First-principles data

Within optB88-vdW//rev-vdW-DF2, the reaction RuO(OH)* + H* → RuO* + H2O* on Ru(10-11) (remark: this method puts whole depositions too far uphill) is found to have a ΔrE for separately adsorbed species of 0.94 eV.
Within r²SCAN+rVV10//rev-vdW-DF2, the reaction HI* + Cl* → HCl* + I* on Mo(110) precovered with 8.9 Cl per nm² (1.12 nm² cell) (remark: not checked against measurements; the layer rearranges into a higher form than its reference, and a lower one may exist) is found to have a ΔrE for separately adsorbed species of -0.07 eV.